Computed values

Q: What does ωB97M-V/SMD//B3LYP-D4 give for NH2O⁻ attack on a Si(GeH3)2(OH)-GeH3 cluster representing SiGe with Si–Ge bond rupture in aqueous medium (explicit solvation by 3 further H2O, 1 mol dm⁻³ etchant, by an associative mechanism) (remark: this method missed its lab check)?
A: The Gibbs energy change ΔG for forming the prereaction complex from the separated reactants at 25 °C is -24.9 kJ mol⁻¹, the activation free energy ΔG‡ from the isolated reactants to TS1 at 25 °C (H transfer with formation of the Si-O bond) is 15.2 kJ mol⁻¹, the Gibbs free energy of the first intermediate (adduct) relative to the separated reactants at 25 °C is -11.6 kJ mol⁻¹, the second-intermediate free energy referenced to the free reactants (bond broken, entering group bonded to the centre, 25 °C) is -20.8 kJ mol⁻¹, the free energy of the H-transfer transition state TS3 relative to the isolated reactants at 25 °C is -7.7 kJ mol⁻¹ and the Gibbs free energy of the product complex relative to the separated reactants at 25 °C is -89.3 kJ mol⁻¹.

Q: What does PBE0-D3(BJ)/SMD//B3LYP-D4 give for the aqueous cleavage of the Si-Si bond of Si(NH2)3-SiH3 (a cluster model of silicon-rich nitride) by F⁻ (explicit solvation by 3 further H2O, 1 mol dm⁻³ etchant, by an associative mechanism) (remark: this method missed its lab check)?
A: The Gibbs energy change ΔG for forming the prereaction complex from the separated reactants at 25 °C is 28.1 kJ mol⁻¹, the activation free energy from the separated reactants to the first transition state (Si–F bond formation) at 25 °C is 61.3 kJ mol⁻¹, the Gibbs free energy of the first intermediate (adduct) relative to the separated reactants at 25 °C is 45.6 kJ mol⁻¹, the ΔG‡ of TS2 (Si–Si scission, 25 °C) measured from the separated reactants is 57.5 kJ mol⁻¹, the second-intermediate free energy referenced to the free reactants (bond broken, entering group bonded to the centre, 25 °C) is 32.8 kJ mol⁻¹ and the free energy of the H-transfer transition state TS3 relative to the isolated reactants at 25 °C is 54.6 kJ mol⁻¹.

Task: estimate the ωB97M-V/C-PCM//B3LYP-D4 result for the aqueous cleavage of the Si-N bond of Si(CH3)(OH)2-NHSiH3 (a cluster model of SiCN) by H2F3⁻ (3 further explicit waters, etchant at 1 mol/L, associative path) (remark: this method missed its lab check).
Answer: Gibbs energy change ΔG for forming the prereaction complex from the separated reactants at 25 °C 19.5 kJ mol⁻¹, activation free energy from the separated reactants to the first transition state (Si–F bond formation) at 25 °C 66.9 kJ mol⁻¹, G_rel of the intermediate (adduct, 25 °C, separated reactants as reference) 9.8 kJ mol⁻¹ and Gibbs free energy of the product complex relative to the separated reactants at 25 °C -23.4 kJ mol⁻¹

Task: estimate the PBE0-D3(BJ)/SMD//B3LYP-D4 result for the breaking of the Sc-N bond in a cluster model of ScN, Sc(OH)F(H2O)-NHSc(OH)2(H2O), on reaction with HCl in the aqueous phase (explicit solvation by 3 extra waters, 1 molar etchant in preassociated form, bond from metal to entering group formed first) (remark: this method missed its lab check; includes the metal's uptake of water; the metal may hold too few waters; forms with a further bridge, which can be much lower, were left out).
Answer: Gibbs energy change ΔG for forming the prereaction complex from the separated reactants at 25 °C -110.2 kJ mol⁻¹, activation free energy from the separated reactants to the first transition state (Sc–Cl bond formation) at 25 °C -72.1 kJ mol⁻¹, Gibbs energy with respect to the infinitely separated reactants of the intermediate with the bond intact and a new group other than water coordinated to the metal at 25 °C -108.7 kJ mol⁻¹, free-energy change from the separated reactants to the second transition state (Sc–N bond scission accompanied by hydrogen transfer) at 25 °C -63.0 kJ mol⁻¹ and Gibbs free energy of the product complex relative to the separated reactants at 25 °C -166.7 kJ mol⁻¹

Task: estimate the ωB97M-V/SMD//B3LYP-D4 result for the Si-H bond of SiH(NH2)2-H, a model cluster for hydrogen-rich nitride or polysilazane, oxidized by aqueous HO2⁻ (3 extra explicit H2O, [etchant] = 1 M, multistep oxidation pathway) (remark: this method missed its lab check).
Answer: Gibbs energy change ΔG for forming the prereaction complex from the separated reactants at 25 °C 16.3 kJ mol⁻¹, activation free energy ΔG‡ from the isolated reactants to TS1 at 25 °C (H transfer with formation of the Si-O bond) 40.1 kJ mol⁻¹, Gibbs free energy of the first intermediate (adduct) relative to the separated reactants at 25 °C 22.9 kJ mol⁻¹, relative free energy of the second transition structure (H transfer) at 25 °C, with the sum of the isolated reactants set to zero 29.0 kJ mol⁻¹, free energy of intermediate 2 (an adduct) with respect to the isolated reactants at 25 °C -4.0 kJ mol⁻¹ and free-energy change from the separated reactants to the third transition state at 25 °C (formation of the Si-O bond and transfer of 2 H) 61.7 kJ mol⁻¹

Task: estimate the r2SCAN-D4/SMD//B3LYP-D4 result for the breaking of the Si–O bond of Si(CH3)2–O by HF in aqueous solution, in the Si(CH3)2O(SiH2O) ring representing a low-k organosilicate (explicit solvation by 3 further H2O, 1 mol dm⁻³ etchant, by an associative mechanism) (remark: this method missed its lab check).
Answer: Gibbs energy change ΔG for forming the prereaction complex from the separated reactants at 25 °C 26.4 kJ mol⁻¹ and Gibbs free energy of the product complex relative to the separated reactants at 25 °C -94.5 kJ mol⁻¹

Q: What does r2SCAN-D4/SMD//B3LYP-D4 give for the reaction in which OH⁻ cleaves the B–O bond of the borosilicate glass model fragment B(OH)2-OSi(OH)3 in an aqueous medium (explicit solvation by 6 further H2O, 1 mol dm⁻³ etchant, by an associative mechanism) (remark: this method missed its lab check)?
A: The Gibbs energy change ΔG for forming the prereaction complex from the separated reactants at 25 °C is -35.4 kJ mol⁻¹, the activation free energy from the separated reactants to the first transition state (B–O bond formation) at 25 °C is -1.0 kJ mol⁻¹, the Gibbs free energy of the first intermediate (adduct) relative to the separated reactants at 25 °C is -8.4 kJ mol⁻¹, the ΔG(TS2, 2 H transfers) vs. separated reactants at 25 °C is -8.4 kJ mol⁻¹, the free energy of intermediate 2 (an adduct) with respect to the isolated reactants at 25 °C is -38.1 kJ mol⁻¹ and the ΔG‡ for B-O bond cleavage via TS3 measured from the separated reactants at 25 °C is -0.3 kJ mol⁻¹.

Q: What does r2SCAN-D4/SMD//B3LYP-D4 give for Si-C bond breaking by HF in the water-solvated Si(OH)3-CH3 cluster model of a low-permittivity organosilicate (explicit solvation by 2 further H2O, 1 mol dm⁻³ etchant, by an associative mechanism) (remark: this method missed its lab check)?
A: The Gibbs energy change ΔG for forming the prereaction complex from the separated reactants at 25 °C is 15.5 kJ mol⁻¹, the free energy of TS1 with respect to the isolated reactants at 25 °C (Si–F formation with 2 H transfers) is 63.9 kJ mol⁻¹, the G_rel of the intermediate (adduct, 25 °C, separated reactants as reference) is 57.9 kJ mol⁻¹, the ΔG of TS2 vs. separated reactants (Si–C cleavage + H transfer, 25 °C) is 149.8 kJ mol⁻¹ and the Gibbs free energy of the product complex relative to the separated reactants at 25 °C is -100.1 kJ mol⁻¹.

Task: estimate the LC-ωPBE-D3(BJ)/SMD//B3LYP-D4 result for the aqueous oxidation of the Si-H bond of Si(OH)-H on an edge of a ten-atom cage cut from silicon and capped with H, as on a (100) face (a cluster model of silicon) by H2O2 with F⁻ (nonconcerted oxidation, 3 additional explicit H₂O, 1 M preformed etchant complex) (remark: this method missed its lab check).
Answer: Gibbs energy change ΔG for forming the prereaction complex from the separated reactants at 25 °C 10.9 kJ mol⁻¹, activation free energy ΔG‡ from the isolated reactants to TS1 at 25 °C (H transfer with formation of the Si-O bond) 59.0 kJ mol⁻¹, G_rel of the intermediate (adduct, 25 °C, separated reactants as reference) 51.3 kJ mol⁻¹, second transition-state free energy at 25 °C for oxygen–hydrogen bond formation with hydrogen transfer and cleavage of the Si–H and O–O bonds, referenced to infinitely separated reactants 114.3 kJ mol⁻¹ and Gibbs free energy of the product complex relative to the separated reactants at 25 °C -436.6 kJ mol⁻¹

Q: What does ωB97M-V/C-PCM//B3LYP-D4 give for the reaction of H2O2 with AlF2(H2O)–OAl(OH)2(H2O) (model compound for Al2O3) in water that cleaves the Al–O linkage but not the reagent's O–O bond (3 additional explicit water molecules, 1 M etchant, pathway in which the metal first binds the incoming group) (remark: this method missed its lab check; includes the metal's uptake of water; the metal may hold too few waters; forms with a further bridge, which can be much lower, were left out)?
A: The Gibbs energy change ΔG for forming the prereaction complex from the separated reactants at 25 °C is -44.1 kJ mol⁻¹, the relative Gibbs energy of intermediate 1 (bond intact, new group other than H2O on the metal center, 25 °C, separated reactants = 0) is -45.2 kJ mol⁻¹, the ΔG(TS2, 2 H transfers) vs. separated reactants at 25 °C is -13.1 kJ mol⁻¹, the ΔG of the second intermediate vs. separated reactants (bond intact, new ligand other than H2O on the metal, 25 °C) is -32.0 kJ mol⁻¹ and the ΔG‡ for Al-O bond cleavage via TS3 measured from the separated reactants at 25 °C is 12.7 kJ mol⁻¹.

Q: What does PBE0-D3(BJ)/SMD//B3LYP-D4 give for the breaking of the Ge-O bond in a cluster model of GeO2, Ge(OH)3-OGe(OH)3, on reaction with H3PO4 in the aqueous phase (1 extra explicit H2O, 1 M etchant, associative mechanism) (remark: this method missed its lab check)?
A: The Gibbs energy change ΔG for forming the prereaction complex from the separated reactants at 25 °C is -15.9 kJ mol⁻¹, the activation free energy ΔG‡ from the isolated reactants to TS1 at 25 °C (H transfer with formation of the Ge-O bond) is 12.5 kJ mol⁻¹, the Gibbs free energy of the first intermediate (adduct) relative to the separated reactants at 25 °C is 12.0 kJ mol⁻¹, the free energy of intermediate 2 (an adduct) with respect to the isolated reactants at 25 °C is 8.2 kJ mol⁻¹, the Gibbs energy ΔG of transition state 3 (involving 2 hydrogen transfers) at 25 °C referenced to the reactants at infinite separation is 30.4 kJ mol⁻¹ and the ΔG(INT3, adduct) vs. separated reactants at 25 °C is 22.0 kJ mol⁻¹.

Task: estimate the PBE0-D3(BJ)/SMD//B3LYP-D4 result for aqueous-phase Mo–O bond scission by HF + H3O⁺ in the MoO3 model cluster MoO2(OH)-OMoO2OH (explicit solvation by 3 extra waters, 1 molar etchant in preassociated form, bond from metal to entering group formed first) (remark: this method missed its lab check; includes the metal's uptake of water; the metal may hold too few waters; forms with a further bridge, which can be much lower, were left out).
Answer: Gibbs energy change ΔG for forming the prereaction complex from the separated reactants at 25 °C 43.4 kJ mol⁻¹, activation free energy from the separated reactants to the first transition state (Mo–F bond formation) at 25 °C 33.3 kJ mol⁻¹, relative Gibbs energy of intermediate 1 (bond intact, new group other than H2O on the metal center, 25 °C, separated reactants = 0) 7.1 kJ mol⁻¹, ΔG of the second intermediate vs. separated reactants (bond intact, new ligand other than H2O on the metal, 25 °C) 36.6 kJ mol⁻¹ and Gibbs free energy of the product complex relative to the separated reactants at 25 °C 26.8 kJ mol⁻¹